Calculated properties

When gaseous CF2ClI (name: chlorodifluoroiodomethane) is calculated with r2SCAN-D4//ωB97X-D3(BJ), the adiabatic ionization energy is 9.84 eV.
We ran r2SCAN-D4//ωB97X-D3(BJ) on gaseous Ti(CH2SiMe3)Cl3 (name: trichloro(trimethylsilylmethyl)titanium) (remark: not checked against measurements; the ion is at best metastable) and found that its adiabatic ionization energy is 8.80 eV.
We ran ωB97M-V//ωB97X-D3(BJ) on gaseous SbH(iPr) (name: hydrido(isopropyl)antimony) (remark: not checked against measurements) and found that its adiabatic ionization energy (the cation is rearranged) is 7.59 eV.
We ran PBE0-D3(BJ)//ωB97X-D3(BJ) on gaseous Co(CO)3(NO) (name: tricarbonyl(nitrosyl)cobalt) (remark: not checked against measurements) and found that its adiabatic ionization energy is 7.96 eV, its vertical electron affinity is 0.71 eV, its adiabatic electron affinity is 1.32 eV and its anion vertical detachment energy is 2.01 eV.
When gaseous ZnMe2 (name: dimethylzinc) is calculated with CCSD(T)//ωB97X-D3(BJ) (remark: not checked against measurements), the adiabatic ionization energy is 9.00 eV.
We ran PBE0-D3(BJ)//ωB97X-D3(BJ) on gaseous ZnMeF (name: fluoro(methyl)zinc) (remark: not checked against measurements) and found that its adiabatic ionization energy is 10.61 eV.
When gaseous IrClBr (name: bromochloroiridium) is calculated with B2GP-PLYP-D3(BJ)//ωB97X-D3(BJ) (remark: not checked against measurements; a ground state's spin is unsure), the adiabatic ionization energy is 9.68 eV.
When gaseous ZrI2 (name: zirconium diiodide) is calculated with ωB97M-V//ωB97X-D3(BJ) (remark: not checked against measurements), the adiabatic ionization energy is 7.07 eV.